{"compound": "a shorted capacitor of tetragonal (P4mm) BaTiO3 (001) between SrO-ended SrVO3(001) electrodes", "system": "17 cation planes thick, ending in TiO2, cubic perovskite SrVO3 strained to fit the film, abrupt single-domain model", "method": "r2SCAN+rVV10", "remark": "not checked against measurements", "out-of-plane lattice strain in the center of the film relative to bulk under the same in-plane strain [%]": -0.8, "average out-of-plane polar cation–anion displacement in the bulk [Å]": 0.14}
{"compound": "MoCp(NO) adsorbed on Mo(110)", "method": "rev-vdW-DF2", "net charge of the adsorbed species by Bader analysis [e]": -1.20, "ΔΦ upon adsorption (1 adsorbate per 1.12 nm²) [eV]": -0.66, "ω_max of the adsorbate (harmonic) [cm⁻¹]": 3152}
{"compound": "TiN(111) capped by 1 ML O in the next-layer N positions, with one in three O bearing H", "system": "reaction O-H* + HfCpCl3 → O-Hf(C5H5)Cl2* + HCl (HfCpCl3 = trichloro(cyclopentadienyl)hafnium), 10 Pa gas pressure, 0.93 nm² cell", "method": "transition-state theory on optB88-vdW//r2SCAN+rVV10", "remark": "not checked against measurements; other bonds change too", "Arrhenius desorption energy E_des of the gaseous product, T = 250 °C [eV]": 0.33, "log10 of the desorption rate constant of the gaseous product in s⁻¹ at 250 °C": 11.6}
{"compound": "a single Ce adatom on Ag(111)", "method": "transition-state theory on RPBE with r2SCAN+rVV10's prefactor", "remark": "the same calculation in r2SCAN+rVV10 missed its lab check on barriers; only a scale, as the barrier is under 3 kT", "single-path hopping rate in the most favourable direction at 25 °C [s⁻¹]": 6e+11, "single-path hopping rate in the most favourable direction at 100 °C [s⁻¹]": 6.5e+11, "single-path hopping rate in the most favourable direction at 250 °C [s⁻¹]": 7.1e+11, "single-path hopping rate in the most favourable direction at 400 °C [s⁻¹]": 7.5e+11}